DFT results

Within MS2, SnGeSi (space group P3m1) (remark: doubtful: it includes the strain energy of another functional's geometry) is found to have a formation energy from the elements of 0.12 eV/atom.
Within PBE, InAlCuO4 (space group R3m, no. 160) is found to have a formation energy from the elements of -1.68 eV/atom.